Q: What does r2SCAN meta-GGA give for Pd on Ta's site in amorphous Ni50Ta50 (mean over sites) (remark: a learned potential made the glass)?
A: The Bader partial charge of palladium is -0.94 e, the Pd Bader volume is 17.4 Å³, the magnetic moment of Pd is 0 μ_B and the dNN of Pd is 2.50 Å.

Q: What does r2SCAN on r2SCAN+rVV10 geometries give for a surface Pd atom (bonded to 9 Pd, and to Si of the adsorbate; 0.1 Å above the adsorbate-free surface's top heavy atom; one of 3 alike) beside reacted SiCl4 (split into Cl3Si (on Pd) and Cl (on Pd)) on bare Pd(111) (coverage 0.95 per nm²) (remark: other products may be lower)?
A: The ground-state Bader charge of Pd is -0.13 e, the net Bader charge of the core-ionized palladium atom, core-hole charge included is 0.10 e and the CLS_max − CLS_min for Pd 3d5/2 over like atoms (initial state) is 0.11 eV.

Task: estimate the r2SCAN meta-GGA result for an extra Pd atom in amorphous Ru50Ti50 (relaxed from the largest voids, mean over sites) (remark: a learned potential made the glass).
Answer: net Bader charge on Pd in the relaxed resting position -1.04 e, volume of the Bader basin of Pd at its resting site 19.0 Å³, magnetic moment of Pd at rest (not at a saddle point) 0 μ_B and shortest Pd–X distance (X = any atom), relaxed geometry 2.47 Å

Q: What does r2SCAN meta-GGA give for an interstitial palladium atom in Ti3SiC2 (titanium carbosilicide) (P63/mmc, #194)?
A: The partial charge on palladium from Bader analysis is -1.36 e, the local magnetic moment on Pd is 0 μ_B, the defect relaxation volume is 13.7 Å³, the minimum Pd-Si distance is 2.30 Å and the minimum Pd-Ti distance is 2.51 Å.

Q: What does r2SCAN meta-GGA give for Pd on P's site in MoP (P-6m2)?
A: The partial charge on palladium from Bader analysis is -0.62 e, the local magnetic moment on Pd is 0 μ_B, the defect relaxation volume is 5.4 Å³, the minimum Pd-Mo distance is 2.57 Å and the minimum Pd-P distance is 3.08 Å.